First-principles data

Formula & Symmetry & Method & Result \\
\hline
C5H9N2O8Sm & C2221 & r²SCAN+rVV10 & electron effective mass along the c axis 3.2 mₑ; effective mass of electrons along the crystallographic a axis 7.2 mₑ \\
Zr2FePdSb2 & I-42d & HSE06 hybrid DFT & computed Eg 1.1 eV \\
Pt2Cu3Au & P4/mmm & r2SCAN meta-GGA & shear modulus G 58.2 GPa; tensile modulus 159 GPa; negative ratio of transverse to axial strain 0.36; calculated density 15.6 g/cc; bulk modulus (K) 192 GPa; elastic anisotropy index Aᵁ 1.6 \\
SrBi2Mo4O16 & C2/c & HSE06 hybrid DFT & computed direct gap Eg^dir 3.95 eV; computed fundamental gap including spin–orbit effects 3.67 eV; computed lowest direct bandgap including spin-orbit interaction 3.67 eV \\